First-principles data

SiI3* → SiI2* + I* on the Si-terminated tetragonal WSi2(112) surface by harmonic transition-state theory on r2SCAN+rVV10//rev-vdW-DF2 (remark: the same calculation in rev-vdW-DF2 missed its lab check on barriers) -> 200 °C forward rate constant, log10(k/s⁻¹) 8.2, 300 °C forward rate constant, log10(k/s⁻¹) 9.1, 400 °C forward rate constant, log10(k/s⁻¹) 9.7
reaction MoO2(acac)2* → MoO(acac)2* + O* on Mo(110) precovered with 3.4 C2H5 per nm², 1.75 nm² cell, acac: acetylacetonate by harmonic transition-state theory on RPBE//rev-vdW-DF2 (remark: may be too fast, as any rise to the separated fragments isn't counted) -> 200 °C forward rate constant, log10(k/s⁻¹) 6.1, 300 °C forward rate constant, log10(k/s⁻¹) 7.3, 400 °C forward rate constant, log10(k/s⁻¹) 8.2, log10 of the reactive uptake coefficient at 300 °C, excluding site blocking by the layer -7.1
SiH2I* → SiH2* + I* on C49 TiSi2(021) (Si-terminated, a < c < b setting) by harmonic transition-state theory on rev-vdW-DF2 (remark: this method missed its lab check on barriers) -> 200 °C forward rate constant, log10(k/s⁻¹) 9.5, 300 °C forward rate constant, log10(k/s⁻¹) 10.1, 400 °C forward rate constant, log10(k/s⁻¹) 10.5, log10 of the site-normalized backward rate constant in s⁻¹ at unit coverages, 300 °C 5.6
the reaction cyclo[CCH2CH2CCHCH2CH2CH]* + O* → cyclo[CCCH2CH2CCHCH2CH2]* + OH* on Ir(211) by harmonic transition-state theory on rev-vdW-DF2 (remark: this method missed its lab check on barriers; a much lower path may exist) -> log10 of the forward rate coefficient in s⁻¹ per surface site at 200 °C, for unit coverages of the reactants -4.5, log10 of the forward rate coefficient in s⁻¹ per surface site at 300 °C, for unit coverages of the reactants -1.4, log10 of the forward rate coefficient in s⁻¹ per surface site at 400 °C, for unit coverages of the reactants 0.7, log10 of the site-normalized backward rate constant in s⁻¹ at unit coverages, 300 °C -6.7
HCOOH* dissociation to COOH* + H* on O/Ru(0001) with 11.8 O atoms/nm², surface cell area 1.02 nm² by harmonic transition-state theory on optB88-vdW//rev-vdW-DF2 (remark: the same calculation in rev-vdW-DF2 missed its lab check on clean surfaces' barriers) -> 200 °C forward rate constant, log10(k/s⁻¹) -0.6, 300 °C forward rate constant, log10(k/s⁻¹) 1.5, 400 °C forward rate constant, log10(k/s⁻¹) 3.0, log10 of the site-normalized backward rate constant in s⁻¹ at unit coverages, 300 °C 5.8, log10 of the reactive uptake coefficient at 300 °C, excluding site blocking by the layer -9.4
reaction MoF6* + SiH3* → MoF5* + SiH3F* on the Si-terminated Mo3Si(110) surface by harmonic transition-state theory on r2SCAN+rVV10//rev-vdW-DF2 (remark: the same calculation in rev-vdW-DF2 missed its lab check on barriers; DFT didn't follow the whole path; further bonds break past the saddle) -> log10 of the forward rate coefficient in s⁻¹ per surface site at 200 °C, for unit coverages of the reactants 5.0, log10 of the forward rate coefficient in s⁻¹ per surface site at 300 °C, for unit coverages of the reactants 6.1, log10 of the forward rate coefficient in s⁻¹ per surface site at 400 °C, for unit coverages of the reactants 6.9, log10 of the site-normalized backward rate constant in s⁻¹ at unit coverages, 300 °C -3.9
TiNCl3* dissociation into TiCl3* and N* on the N/Ti-terminated TiN(100) surface by harmonic transition-state theory on optB88-vdW//rev-vdW-DF2 (remark: the same calculation in rev-vdW-DF2 missed its lab check on barriers) -> 200 °C forward rate constant, log10(k/s⁻¹) -14.4, 300 °C forward rate constant, log10(k/s⁻¹) -9.6, 400 °C forward rate constant, log10(k/s⁻¹) -6.2, log10 of the site-normalized backward rate constant in s⁻¹ at unit coverages, 300 °C 12.0
reaction Co(CH3CH(CH2)NC(CH3)NCH(CH3)CH3)(iPr-amd)* → Co(iPr-amd)* + CH3CH(CH2)NC(CH3)NCH(CH3)CH3* on Al/Co-terminated CoAl(110), iPr-amd: N,N'-diisopropylacetamidinate by harmonic transition-state theory on rev-vdW-DF2 (remark: this method missed its lab check on barriers; the program warned about an electronic state) -> 200 °C forward rate constant, log10(k/s⁻¹) 2.8, 300 °C forward rate constant, log10(k/s⁻¹) 4.5, 400 °C forward rate constant, log10(k/s⁻¹) 5.7, log10 of the site-normalized backward rate constant in s⁻¹ at unit coverages, 300 °C -4.1
decomposition of surface-bound CH3CH(CH3)NC(CH2)NCH(CH3)CH3 to surface-bound CH3CH(CH3)NCCH2 and CH3CH(CH3)N on silicon-terminated CoSi2(111) by harmonic transition-state theory on RPBE//rev-vdW-DF2 -> 200 °C forward rate constant, log10(k/s⁻¹) 7.2, 300 °C forward rate constant, log10(k/s⁻¹) 8.4, 400 °C forward rate constant, log10(k/s⁻¹) 9.3, log10 of the site-normalized backward rate constant in s⁻¹ at unit coverages, 300 °C 2.6
CHC(O)CH2O* → CHC(O)CHO* + H* on Cu(111) by harmonic transition-state theory on optB88-vdW//rev-vdW-DF2 (remark: the same calculation in rev-vdW-DF2 missed its lab check on barriers) -> 200 °C forward rate constant, log10(k/s⁻¹) 2.7, 300 °C forward rate constant, log10(k/s⁻¹) 4.6, 400 °C forward rate constant, log10(k/s⁻¹) 6.0, log10 of the site-normalized backward rate constant in s⁻¹ at unit coverages, 300 °C 4.5
elementary step CH2NH2* → CH2* + NH2* over the Si termination of hexagonal MoSi2(10-11) by harmonic transition-state theory on rev-vdW-DF2 (remark: this method missed its lab check on barriers; the surface itself rearranges) -> 200 °C forward rate constant, log10(k/s⁻¹) 2.2, 300 °C forward rate constant, log10(k/s⁻¹) 4.3, 400 °C forward rate constant, log10(k/s⁻¹) 5.7
*CH3NHCH2CH2N(CH3)CH3 → *CH3N(CH3)CH2CH2NCH3 + *H on the Ni/Si-terminated NiSi(111) facet by harmonic transition-state theory on rev-vdW-DF2 (remark: this method missed its lab check on barriers) -> 200 °C forward rate constant, log10(k/s⁻¹) 8.3, 300 °C forward rate constant, log10(k/s⁻¹) 9.3, 400 °C forward rate constant, log10(k/s⁻¹) 9.9, log10 of the site-normalized backward rate constant in s⁻¹ at unit coverages, 300 °C 1.7, reactive sticking coefficient at 300 °C (log10) 0.0
decomposition of surface-bound CH3N(CH)CH2 to surface-bound CH3NCH2 and CH on aluminum-terminated RuAl(100) by harmonic transition-state theory on r2SCAN+rVV10//rev-vdW-DF2 (remark: the same calculation in rev-vdW-DF2 missed its lab check on barriers) -> 200 °C forward rate constant, log10(k/s⁻¹) 2.6, 300 °C forward rate constant, log10(k/s⁻¹) 4.6, 400 °C forward rate constant, log10(k/s⁻¹) 6.0, log10 of the site-normalized backward rate constant in s⁻¹ at unit coverages, 300 °C 7.3
bond cleavage in Mo(NH3)Cl* yielding Mo(NH2)Cl* and H* on the Mo/N-terminated (001) facet of β-phase Mo2N by harmonic transition-state theory on rev-vdW-DF2 (remark: this method missed its lab check on barriers) -> 200 °C forward rate constant, log10(k/s⁻¹) 6.0, 300 °C forward rate constant, log10(k/s⁻¹) 6.9, 400 °C forward rate constant, log10(k/s⁻¹) 7.6
formation of surface-bound ethylcyclopentadienyl and SiI3 from adsorbed cyclo[C(CH2CH3)(SiI3)CHCHCHCH] on the Si termination of NiSi2(111) by harmonic transition-state theory on r2SCAN+rVV10//rev-vdW-DF2 (remark: the same calculation in rev-vdW-DF2 missed its lab check on barriers) -> 200 °C forward rate constant, log10(k/s⁻¹) 3.0, 300 °C forward rate constant, log10(k/s⁻¹) 4.9, 400 °C forward rate constant, log10(k/s⁻¹) 6.3, log10 of the site-normalized backward rate constant in s⁻¹ at unit coverages, 300 °C -7.2, reactive sticking coefficient at 300 °C (log10) -4.8
Ta(NH2)Br* → TaBr* + NH2* on TaN(10-11) (ε phase, N-term.) by harmonic transition-state theory on optB88-vdW//rev-vdW-DF2 (remark: the same calculation in rev-vdW-DF2 missed its lab check on barriers) -> 200 °C forward rate constant, log10(k/s⁻¹) 5.9, 300 °C forward rate constant, log10(k/s⁻¹) 7.2, 400 °C forward rate constant, log10(k/s⁻¹) 8.0, log10 of the site-normalized backward rate constant in s⁻¹ at unit coverages, 300 °C 6.4
reaction Rh(Cp)* → Rh(cyclo[CCHCHCHCH])* + H* on Rh(111) by harmonic transition-state theory on rev-vdW-DF2 (remark: this method missed its lab check on barriers) -> 200 °C forward rate constant, log10(k/s⁻¹) 2.3, 300 °C forward rate constant, log10(k/s⁻¹) 4.1, 400 °C forward rate constant, log10(k/s⁻¹) 5.4, log10 of the site-normalized backward rate constant in s⁻¹ at unit coverages, 300 °C 3.4
Si(CH3)2(OC(CH3)(CHC(CH3)(O)))* dissociation to CH3* + Si(CH3)(OC(CH3)(CHC(CH3)(O)))* on the (0001) facet of cobalt by harmonic transition-state theory on r2SCAN+rVV10//rev-vdW-DF2 (remark: the same calculation in rev-vdW-DF2 missed its lab check on barriers; its magnetic state may differ from rev-vdW-DF2's) -> 200 °C forward rate constant, log10(k/s⁻¹) 4.4, 300 °C forward rate constant, log10(k/s⁻¹) 5.8, 400 °C forward rate constant, log10(k/s⁻¹) 6.7, log10 of the site-normalized backward rate constant in s⁻¹ at unit coverages, 300 °C 3.6
elementary step SiH3Cl* + * → SiH2Cl* + H* on NbSi2(10-12) with Si termination by harmonic transition-state theory on rev-vdW-DF2 (remark: this method missed its lab check on barriers) -> 200 °C forward rate constant, log10(k/s⁻¹) 13.0, 300 °C forward rate constant, log10(k/s⁻¹) 13.1, 400 °C forward rate constant, log10(k/s⁻¹) 13.1, log10 of the site-normalized backward rate constant in s⁻¹ at unit coverages, 300 °C 8.9, reactive sticking coefficient at 300 °C (log10) 0.0
the reaction Al(C2H5)Cl2* → Al(C2H5)Cl* + Cl* on Al-terminated Al3Ta(110) by harmonic transition-state theory on optB88-vdW//rev-vdW-DF2 (remark: the same calculation in rev-vdW-DF2 missed its lab check on barriers) -> 200 °C forward rate constant, log10(k/s⁻¹) 8.0, 300 °C forward rate constant, log10(k/s⁻¹) 8.9, 400 °C forward rate constant, log10(k/s⁻¹) 9.6, log10 of the site-normalized backward rate constant in s⁻¹ at unit coverages, 300 °C 12.5, reactive sticking coefficient at 300 °C (log10) 0.0
formation of cyclo[CCH2CHCHCHCH2CH2CH]* and H* from cyclo[CCH2CH2CHCHCH2CH2CH]* on the Si termination of IrSi(011) (lattice constants b < a < c) by harmonic transition-state theory on rev-vdW-DF2 (remark: this method missed its lab check on barriers) -> 200 °C forward rate constant, log10(k/s⁻¹) 11.0, 300 °C forward rate constant, log10(k/s⁻¹) 11.5, 400 °C forward rate constant, log10(k/s⁻¹) 11.9, log10 of the site-normalized backward rate constant in s⁻¹ at unit coverages, 300 °C 10.0
elementary step Al(CH3CH(CH2)CH3)2I* → Al(CH3CH(CH2)CH3)2* + I* over the Al-terminated (110) surface of γ-TiAl by harmonic transition-state theory on RPBE//rev-vdW-DF2 (remark: only an estimate, as no saddle converged) -> 200 °C forward rate constant, log10(k/s⁻¹) 12.7, 300 °C forward rate constant, log10(k/s⁻¹) 12.7, 400 °C forward rate constant, log10(k/s⁻¹) 12.6, log10 of the site-normalized backward rate constant in s⁻¹ at unit coverages, 300 °C 10.6, reactive sticking coefficient at 300 °C (log10) -6.2
the reaction SiHCl3* → SiCl3* + H* on Si-terminated Mo5Si3(110) by harmonic transition-state theory on rev-vdW-DF2 (remark: this method missed its lab check on barriers; the saddle is mainly another motion than the bond's breaking) -> 200 °C forward rate constant, log10(k/s⁻¹) 11.5, 300 °C forward rate constant, log10(k/s⁻¹) 11.7, 400 °C forward rate constant, log10(k/s⁻¹) 11.7, log10 of the site-normalized backward rate constant in s⁻¹ at unit coverages, 300 °C 1.2, reactive sticking coefficient at 300 °C (log10) -1.1
reaction SiCl3I(a) → SiCl3(a) + I(a) on RhSi(011) in the MnP structure with Si termination (axes b < a < c) by harmonic transition-state theory on r2SCAN+rVV10//rev-vdW-DF2 (remark: the same calculation in rev-vdW-DF2 missed its lab check on barriers; only an estimate, as no saddle converged) -> 200 °C forward rate constant, log10(k/s⁻¹) 8.9, 300 °C forward rate constant, log10(k/s⁻¹) 9.6, 400 °C forward rate constant, log10(k/s⁻¹) 10.1, log10 of the site-normalized backward rate constant in s⁻¹ at unit coverages, 300 °C -2.9, reactive sticking coefficient at 300 °C (log10) -1.2
dissociation of Al(acac)Cl2* into Al(acac)Cl* and Cl* on Al/Rh-terminated RhAl(110), acac: acetylacetonate by harmonic transition-state theory on RPBE//rev-vdW-DF2 (remark: the reactant is unbound in this method, so this means little) -> 200 °C forward rate constant, log10(k/s⁻¹) 8.3, 300 °C forward rate constant, log10(k/s⁻¹) 9.1, 400 °C forward rate constant, log10(k/s⁻¹) 9.6
surface reaction BCl_ads + H_ads → HCl_ads + B_ads on W(110) by harmonic transition-state theory on rev-vdW-DF2 (remark: this method missed its lab check on barriers; the path may rise further; only an estimate, as no saddle converged) -> log10 of the forward rate coefficient in s⁻¹ per surface site at 200 °C, for unit coverages of the reactants -5.7, log10 of the forward rate coefficient in s⁻¹ per surface site at 300 °C, for unit coverages of the reactants -2.1, log10 of the forward rate coefficient in s⁻¹ per surface site at 400 °C, for unit coverages of the reactants 0.4
*CH2CHC → *CHCHC + *H on the Al/Sc-terminated Al3Sc(111) facet by harmonic transition-state theory on RPBE//rev-vdW-DF2 -> 200 °C forward rate constant, log10(k/s⁻¹) 7.2, 300 °C forward rate constant, log10(k/s⁻¹) 8.1, 400 °C forward rate constant, log10(k/s⁻¹) 8.8, log10 of the site-normalized backward rate constant in s⁻¹ at unit coverages, 300 °C 6.7
the reaction Al(CH3)2Cl* → Al(CH3)2* + Cl* on Al/Ni-terminated NiAl(110) precovered with 12.8 Al per nm², 0.94 nm² cell by harmonic transition-state theory on rev-vdW-DF2 (remark: this method missed its lab check on clean surfaces' barriers; may be too fast, as any rise to the separated fragments isn't counted; further bonds break past the saddle) -> 200 °C forward rate constant, log10(k/s⁻¹) 8.9, 300 °C forward rate constant, log10(k/s⁻¹) 9.6, 400 °C forward rate constant, log10(k/s⁻¹) 10.0, reactive sticking coefficient at 300 °C (log10) 0.0
HfSi(210) surface reaction CHNH* → HCN* + H* (Si-terminated slab, cell edges b < c < a) by harmonic transition-state theory on RPBE//rev-vdW-DF2 -> 200 °C forward rate constant, log10(k/s⁻¹) 0.5, 300 °C forward rate constant, log10(k/s⁻¹) 2.8, 400 °C forward rate constant, log10(k/s⁻¹) 4.5, log10 of the site-normalized backward rate constant in s⁻¹ at unit coverages, 300 °C 4.5
surface step IrF6* + AlCl3* → IrF5* + AlCl3F* on the Al/Ir-terminated (110) face of IrAl by harmonic transition-state theory on r2SCAN+rVV10//rev-vdW-DF2 (remark: the same calculation in rev-vdW-DF2 missed its lab check on barriers; the surface itself rearranges; only an estimate, as no saddle converged) -> log10 of the forward rate coefficient in s⁻¹ per surface site at 200 °C, for unit coverages of the reactants 8.4, log10 of the forward rate coefficient in s⁻¹ per surface site at 300 °C, for unit coverages of the reactants 9.0, log10 of the forward rate coefficient in s⁻¹ per surface site at 400 °C, for unit coverages of the reactants 9.5
reaction cyclo[CH2CH2CHCHCH]* → CpH* + H* on Ni-terminated δ-Ni2Si(100) (axes b < a < c) by harmonic transition-state theory on optB88-vdW//rev-vdW-DF2 (remark: the same calculation in rev-vdW-DF2 missed its lab check on barriers) -> 200 °C forward rate constant, log10(k/s⁻¹) 10.8, 300 °C forward rate constant, log10(k/s⁻¹) 11.1, 400 °C forward rate constant, log10(k/s⁻¹) 11.3, log10 of the site-normalized backward rate constant in s⁻¹ at unit coverages, 300 °C 8.3
TiSi(210) surface reaction SiBr2Cl2* → SiBr2Cl* + Cl* (Si-terminated slab, cell edges b < c < a) by harmonic transition-state theory on r2SCAN+rVV10//rev-vdW-DF2 (remark: the same calculation in rev-vdW-DF2 missed its lab check on barriers; only an estimate, as no saddle converged) -> 200 °C forward rate constant, log10(k/s⁻¹) 8.2, 300 °C forward rate constant, log10(k/s⁻¹) 8.9, 400 °C forward rate constant, log10(k/s⁻¹) 9.4, log10 of the site-normalized backward rate constant in s⁻¹ at unit coverages, 300 °C -6.8, reactive sticking coefficient at 300 °C (log10) -2.2